Simulation summary

Within HSE06, the Tl_Hg defect (next to 4 Se) in trigonal Zn4Hg2Se5Te in #156 (with 25% thallium) is found to have a theoretical energy gap between occupied and unoccupied states of 0.000 eV, a total magnetic moment per cell of 0.998 μ_B and a maximum local spin moment of 0.208 μ_B.

Within PBE, the (001) surface of rock-salt NaCl in Fm-3m (14.0 Å film) is found to have an ionization potential of 6.71 eV. Experimentally, NaCl (Fm-3m) has an ionisation energy of 8.54 eV (photoelectric threshold).

Within PBEsol, the (100) surface of TiMo in Cmmm (4.7 Å film) is found to have a theoretical electronic band gap of 0.00 eV.

The B_Si defect (site 1 of 2) in tetragonal ordered Sn0.2Si0.3Ge0.5 in #119 (1-in-9 replacement) was studied in PET-MAD-S 1.6 (machine-learned potential), where its substitution energy E_sub equals 0.99 eV.